Computed values

| Formula | Space group | System | measured | Functional | Remark | Result |
|---|---|---|---|---|---|---|
| Cd2HgS2Se | I-4m2 | - | - | PET-MAD-S 1.6 (machine-learned potential) | - | mean atomic volume 26.8 A^3/atom |
| Cd₂ZnTe₃ | I4̄m2, #119 | - | - | GGA-PBEsol | - | elastic constant C33 58.61 GPa; elastic constant C44 22.79 GPa; νH 0.333; longitudinal wave velocity of the polycrystalline aggregate 3.380 km s⁻¹; polycrystalline transverse sound velocity 1.692 km s⁻¹; Debye temperature (elastic) 178.0 K |
| fcc Cu | - | - | plasma energy = 8.4 eV (300 K, infrared Drude fit) | AM05 | - | electronic density of states near the Fermi level (within about 0.2 eV) 0.285 states/eV per atom; mean Fermi speed 11.33 10⁵ m/s; direction-averaged Drude plasma frequency 9.297 eV; directionally averaged resistivity–mean free path product 6.494 10⁻¹⁶ Ω m² |
| CoTe | P6₃/mmc, #194 | - | - | WC+SOC | doubtful | electronic density of states near the Fermi level (within about 0.2 eV) 0.796 states/eV per atom |
| HfTiN₂ | P6̄m2, #187 | - | - | GGA-PBEsol | - | bulk resistivity × MFP, basal plane 23.35 10⁻¹⁶ Ω m²; ρ × λ parallel to the c axis 8.251 10⁻¹⁶ Ω m²; νH 0.262; longitudinal wave velocity of the polycrystalline aggregate 6.945 km s⁻¹; polycrystalline transverse sound velocity 3.945 km s⁻¹; Debye temperature (elastic) 598.3 K |
| GaAlAs₂ | P3m1, #156 | +3.6% [0001] uniaxial strain | - | revTPSS | - | mean atomic volume 23.4 A^3/atom |
| Li | Im3̄m, #229 | -2.25% (111) biaxial strain | - | PET-OMat-S (machine-learned potential) | - | E_strained − E_unstrained 1.875 meV atom⁻¹; mean in-plane stress σ∥ (positive = tensile) -0.668 GPa |
| Be₅Pd | F4̄3m, #216 | - | - | GGA-PBEsol | - | electronic density of states near the Fermi level (within about 0.2 eV) 0.142 states/eV per atom; GH 140.1 GPa; Hill Young's modulus EH 322.5 GPa; elastic constant C11 353.1 GPa; elastic constant C12 54.34 GPa; elastic constant C44 134.3 GPa |